With HSEsol, we obtain for HfZrAuAg(110) in P4mm, tetragonal (12.2 Å film) (remark: doubtful: it includes the strain energy of another functional's geometry) a surface energy σ of 1.8 J/m^2. Calculations on the (001) surface of Ag4TeO5 in I4/m (7.8 Å film) with r²SCAN+SOC (remark: doubtful: it includes the strain energy of another functional's geometry) yield a surface energy σ of 0.7 J/m^2. With PBEsol, we obtain for BaMnP₂S₈(101̄0) in P3̄, trigonal (10.0 Å film) a surface energy σ of 0.5 J/m^2. With PBEsol, we obtain for σ-Ni₂P₂O₇(010) (14.7 Å film) (remark: not the ground state) a surface energy σ of 0.6 J/m^2. With HSE06, we obtain for the (110) surface of MnCo5 in P4/mmm (10.3 Å film) (remark: doubtful: it includes the strain energy of another functional's geometry) a surface energy σ of 1.2 J/m^2. Calculations on Ba₅Sr₄Mg(101) in P4/mmm, tetragonal (12.9 Å film) with r²SCAN+SOC (remark: doubtful: it includes the strain energy of another functional's geometry) yield a surface energy σ of 0.4 J/m^2. Calculations on the (110) surface of IrAu8 in I4/mmm (18.2 Å film) with r2SCAN yield a surface energy σ of 1.1 J/m^2. Calculations on the (10-10) surface of HfAu2Al in P63/mmc (7.6 Å film) with BEEF-vdW (remark: doubtful: it includes the strain energy of another functional's geometry) yield a surface energy σ of 1.5 J/m^2. Calculations on Sc₂Cu₂Zn(100) in P4/mbm, tetragonal (10.5 Å film) with PBEsol yield a surface energy σ of 1.6 J/m^2. With PBEsol, we obtain for CrPd₈(100) in I4/mmm, tetragonal (16.4 Å film) (remark: not the ground state) a surface energy σ of 2.1 J/m^2. With mBEEF, we obtain for Y₂ZrAs₃(100) in I4/mmm, tetragonal (8.0 Å film) (remark: doubtful: it includes the strain energy of another functional's geometry) a surface energy σ of 1.2 J/m^2. Calculations on In₃Al₂N₂P₃(112̄0) in R3m, rhombohedral (5.7 Å film) with PET-OMat-S (machine-learned potential) yield a surface energy σ of 0.8 J/m^2. Calculations on the (100) surface of FeIr2Rh in I-4m2 (7.5 Å film) with r2SCAN yield a surface energy σ of 2.8 J/m^2. Calculations on V₁₁Mo(001) in Immm, orthorhombic (12.6 Å film) with vdW-DF3-opt2 (remark: doubtful: it includes the strain energy of another functional's geometry) yield a surface energy σ of 2.8 J/m^2. Calculations on TiPtPdAu(100) in I4̄m2, tetragonal (3.9 Å film) with PBEsol yield a surface energy σ of 2.1 J/m^2. Calculations on Y₃Pt(001) in Pnma, orthorhombic (16.1 Å film) with r²SCAN+rVV10 yield a surface energy σ of 1.4 J/m^2. With PBEsol, we obtain for the (10-11) surface of NiSn in P6/mmm (11.4 Å film) a surface energy σ of 1.3 J/m^2. Calculations on the (001) surface of Hf2NbC3 in I4/mmm (20.4 Å film) with PET-OMAD-S (machine-learned potential) yield a surface energy σ of 1.8 J/m^2. Calculations on the (100) surface of La3NiCu3 in C2/m (10.0 Å film) with HSE06 (remark: doubtful: it includes the strain energy of another functional's geometry) yield a surface energy σ of 1.1 J/m^2. Calculations on the (10-10) surface of PdNi2Au3Sn6 in P-3m1 (7.1 Å film) with r2SCAN yield a surface energy σ of 0.9 J/m^2. With PBEsol, we obtain for Ca₂Pt₂In(010) in C2/c, monoclinic (8.5 Å film) a surface energy σ of 1.0 J/m^2. Calculations on Ba₂Si₃O₈(100) in P2₁/c, monoclinic (12.4 Å film) with vdW-DF2 (remark: doubtful: it includes the strain energy of another functional's geometry) yield a surface energy σ of 0.8 J/m^2. Calculations on LaRu₂Si₂N(100) in I4/mmm, tetragonal (4.1 Å film) with HSE06 (remark: doubtful: it includes the strain energy of another functional's geometry) yield a surface energy σ of 2.0 J/m^2. Calculations on HfPt₂Cu(100) in I4/mmm, tetragonal (5.9 Å film) with PET-MAD-S 1.6 (machine-learned potential) yield a surface energy σ of 2.3 J/m^2. Calculations on the (101) surface of Ti5TaIn4 in P4/mmm (11.7 Å film) with HISS (remark: doubtful: it includes the strain energy of another functional's geometry) yield a surface energy σ of 2.0 J/m^2. With PBEsol, we obtain for Co₂Hf₃Ge₄(010) in C2/m, monoclinic (4.0 Å film) a surface energy σ of 1.7 J/m^2. With PBEsol, we obtain for TiV₂Si₆(001) in C222, orthorhombic (19.1 Å film) a surface energy σ of 2.5 J/m^2. Calculations on AgAl₆(001) in I4/mmm, tetragonal (13.7 Å film) with LDA (remark: doubtful: it includes the strain energy of another functional's geometry) yield a surface energy σ of 1.3 J/m^2. Calculations on Nb₈W(110) in I4/mmm, tetragonal (13.8 Å film) with r2SCAN yield a surface energy σ of 2.2 J/m^2. With r2SCAN, we obtain for SrLaGaO₄(100) in I4mm, tetragonal (5.8 Å film) a surface energy σ of 1.3 J/m^2. With PET-OMat-S (machine-learned potential), we obtain for MoFe₂B₄(001) in Immm, orthorhombic (18.8 Å film) a surface energy σ of 2.4 J/m^2. With SOGGA, we obtain for Ir₂Co(100) in C2/m, monoclinic (14.0 Å film) (remark: doubtful: it includes the strain energy of another functional's geometry) a surface energy σ of 3.5 J/m^2.